hybrid DFT (HSE06) predicts that N_Al in AlN (charge -3, spin 1/2, about C1 symmetry, nucleus: Al with 4 N at 1.81 to 1.90 Å, 2.33 Å from the atom with the most spin) has a quadrupole coupling eQVzz/h of ²⁷Al of -7.31 MHz, a field-gradient asymmetry η of 0.86, a net spin on the atom (in its Voronoi cell) of 0.006 electrons and a net d spin on the atom (in its PAW sphere) of 0.003 electrons.

DD-PBE0 on HSE06 geometries gives Fe_Al in α-Al₂O₃ (space group R3̄c) (charge +2, spin 3/2, about C3 symmetry, nucleus: Al with 6 O at 1.82 to 2.03 Å, 2.68 Å from the atom with the most spin) a quadrupole coupling eQVzz/h of ²⁷Al of 6.33 MHz and a net spin on the atom (in its Voronoi cell) of 0.003 electrons.